DFT results

- SrHf₃O₆F₂ [P2/c, No. 13]: r2SCAN+rVV10 ρ 7.38 g/cm^3, cohesive energy (E_coh) 7.28 eV atom⁻¹
- BaCrSi₂O₆ [I4/mmm, No. 139]: r2SCAN+rVV10 ρ 4.06 g/cm^3, decomposition energy ΔE_d (compound minus competing phases) 12 meV per atom, cohesive energy (E_coh) 6.24 eV atom⁻¹
- CrNiAs [P-62m], no spin: DFT (PBE) ρ 8.18 g/cm^3, cohesive energy (E_coh) 4.04 eV atom⁻¹, total DOS at the Fermi energy 1.31 per eV per atom
- intermetallic Ca₆YPt₃ [P6₃mc, No. 186]: DFT (PBE) ρ 5.24 g/cm^3, decomposition energy ΔE_d (compound minus competing phases) 15 meV per atom, cohesive energy (E_coh) 3.96 eV atom⁻¹, total DOS at the Fermi energy 0.51 per eV per atom